[r2SCAN+rVV10 with HSE06 band edges] Al1 Ga1 Sb2 (P-4m2, #115), Pd in an interstitial position, alloy with ordered site occupancies (remark: a lower state may be missing; a further charge may be stable): only stable charge = 0.00 e
[DFT-HSE06] Al1 Sb1, Pd in an interstitial position (remark: a lower state may be missing; this method missed its lab check): only stable charge = 0.00 e
[DFT-HSE06] c-BP, Bi replacing P: only stable charge = 0.00 e
[DD-RSH-CAM] Al2SbAs (P-4m2), P on Sb's site, an ordered alloy: only stable charge = 0.00 e
[r2SCAN with HSE06 band edges] luzonite-type Ga3AlAs4, N replacing As, alloy with ordered site occupancies: only stable charge = 0.00 e
[r2SCAN+rVV10 with HSE06 band edges] Al1 As4 In3 (P-43m, #215), Gd replacing In, alloy with ordered site occupancies: only stable charge = 0.00 e
[r2SCAN+rVV10 with HSE06 band edges] Bi1 Sb1 Te3 (P2/m, #10), Rh replacing Sb, alloy with ordered site occupancies (remark: this method missed its lab check): only stable charge = 0.00 e